Calculated properties

Q: What does r²SCAN+rVV10 give for BiGa$_2$Se$_4$ (space group #126) (at a temperature of 300 K)?
A: The median phonon group velocity (heat-carrying modes, minimum-κ direction) is 1.2 km s⁻¹ and the median τ of heat-carrying phonons along the direction of lowest κ is 51 ps.

Q: What does DFT-r2SCAN give for Cd$_2$GeP$_4$ (space group #62) (at a temperature of 600 K)?
A: The median group velocity of heat-carrying phonons along the direction of highest thermal conductivity is 2.0 km s⁻¹ and the median τ$_{ph}$ (heat carriers, highest-κ direction) is 11 ps.

Task: estimate the DFT-r2SCAN result for AgCu$_4$(AsO$_4$)$_3$ (space group #15) (at a temperature of 300 K).
Answer: median group velocity of heat-carrying phonons along the direction of highest thermal conductivity 1.9 km s⁻¹ and median τ$_{ph}$ (heat carriers, highest-κ direction) 5.6 ps

Task: estimate the r²SCAN+U result for cobalt(II) metaphosphate (space group #15) (at a temperature of 600 K).
Answer: median phonon group velocity (heat-carrying modes, minimum-κ direction) 2.0 km s⁻¹ and median τ of heat-carrying phonons along the direction of lowest κ 3.5 ps

Task: estimate the r²SCAN+rVV10 result for BaAl$_2$Te$_4$ (space group #125) (at a temperature of 300 K).
Answer: median phonon group velocity (heat-carrying modes, minimum-κ direction) 1.1 km s⁻¹ and median τ of heat-carrying phonons along the direction of lowest κ 19 ps

Q: What does r²SCAN+rVV10 give for Sr4PbI4 (space group C2/m) (at 300 K)?
A: The median phonon group velocity (heat-carrying modes, minimum-κ direction) is 1.0 km s⁻¹ and the median τ of heat-carrying phonons along the direction of lowest κ is 19 ps.

Q: What does r²SCAN+rVV10 give for Au$_2$SeS (space group #8) (at a temperature of 300 K)?
A: The median phonon group velocity (heat-carrying modes, minimum-κ direction) is 0.68 km s⁻¹ and the median τ of heat-carrying phonons along the direction of lowest κ is 36 ps.

Task: estimate the DFT-r2SCAN result for Al$_5$P$_3$S$_3$ (space group #25) (at a temperature of 600 K).
Answer: median phonon group velocity (heat-carrying modes, minimum-κ direction) 2.1 km s⁻¹ and median τ of heat-carrying phonons along the direction of lowest κ 23 ps

Q: What does DFT-r2SCAN give for SrBiO$_2$Cl (space group #63) (at a temperature of 600 K)?
A: The median group velocity of heat-carrying phonons along the direction of highest thermal conductivity is 2.1 km s⁻¹ and the median τ$_{ph}$ (heat carriers, highest-κ direction) is 2.2 ps.

Q: What does DFT-r2SCAN give for SrBiO$_2$F (space group #11) (at a temperature of 300 K)?
A: The median phonon group velocity (heat-carrying modes, minimum-κ direction) is 1.2 km s⁻¹ and the median τ of heat-carrying phonons along the direction of lowest κ is 16 ps.

Q: What does r²SCAN+U give for ZnNi$_3$O$_7$ (space group #148) (at a temperature of 600 K)?
A: The median group velocity of heat-carrying phonons along the direction of highest thermal conductivity is 3.5 km s⁻¹ and the median τ$_{ph}$ (heat carriers, highest-κ direction) is 14 ps.

Q: What does r²SCAN+rVV10 give for BaSn2S5 (space group Pccn) (at 300 K)?
A: The median group velocity of heat-carrying phonons along the direction of highest thermal conductivity is 1.6 km s⁻¹ and the median τ$_{ph}$ (heat carriers, highest-κ direction) is 9.1 ps.

Task: estimate the r²SCAN+U result for MnP2O7 (space group P-1) (at 300 K).
Answer: median phonon group velocity (heat-carrying modes, minimum-κ direction) 1.9 km s⁻¹ and median τ of heat-carrying phonons along the direction of lowest κ 6.6 ps

Q: What does DFT-r2SCAN give for Sm$_4$O$_4$Se$_3$ (space group #38) (at a temperature of 300 K)?
A: The median group velocity of heat-carrying phonons along the direction of highest thermal conductivity is 1.6 km s⁻¹ and the median τ$_{ph}$ (heat carriers, highest-κ direction) is 7.5 ps.

Q: What does DFT-r2SCAN give for gallium antimonate (space group #65) (at a temperature of 300 K)?
A: The median phonon group velocity (heat-carrying modes, minimum-κ direction) is 2.7 km s⁻¹ and the median τ of heat-carrying phonons along the direction of lowest κ is 13 ps.

Task: estimate the r²SCAN+U+rVV10 result for InCrCl$_6$ (space group #5) (at a temperature of 600 K).
Answer: median group velocity of heat-carrying phonons along the direction of highest thermal conductivity 2.1 km s⁻¹ and median τ$_{ph}$ (heat carriers, highest-κ direction) 6.5 ps

Task: estimate the r²SCAN+rVV10 result for BaEr2Se4 (space group Pnma) (at 300 K).
Answer: median phonon group velocity (heat-carrying modes, minimum-κ direction) 1.4 km s⁻¹ and median τ of heat-carrying phonons along the direction of lowest κ 22 ps

Q: What does DFT-r2SCAN give for Ca$_2$PdO$_4$ (space group #55) (at a temperature of 300 K)?
A: The median phonon group velocity (heat-carrying modes, minimum-κ direction) is 2.3 km s⁻¹ and the median τ of heat-carrying phonons along the direction of lowest κ is 7.5 ps.